Formula	Functional	Remark	Result
one K atom on free-standing monolayer 1H-TaS2 with two S vacancies, one in each face and as close as they can be	RPBE on rev-vdW-DF2 geometries	the same calculation in r2SCAN+rVV10 missed its lab check	relative energy of the permeation transition state (reference: isolated atom) 1.81 eV; energy relative to an adatom on the pristine sheet at the transition state for passing through 4.80 eV
one W atom on free-standing monolayer 1H-MoS2 with a vacancy of one Mo and all its six S neighbours	RPBE on r²SCAN+rVV10 geometries	the same calculation in r2SCAN+rVV10 missed its lab check; includes a lasting relaxation of the sheet; the empty opening is metastable	relative energy of the permeation transition state (reference: isolated atom) -7.55 eV; energy relative to an adatom on the pristine sheet at the transition state for passing through -6.25 eV
single W atom on unsupported pristine monolayer hexagonal BN at 2% equibiaxial tensile strain	r²SCAN+rVV10	this method missed its lab check; the top is a crossing of two electronic states	relative energy of the permeation transition state (reference: isolated atom) 3.74 eV; energy relative to bulk W at the transition state for passing through 12.10 eV
one Ir atom on a substrate-free 1T-PtSe$_{2}$ single layer with an isolated Se vacancy in the upper atomic plane of Se	r²SCAN+rVV10	this method missed its lab check; may not be converged	relative energy of the permeation transition state (reference: isolated atom) -2.41 eV; energy relative to bulk Ir at the transition state for passing through 5.17 eV; energy relative to an adatom on the pristine sheet at the transition state for passing through 1.42 eV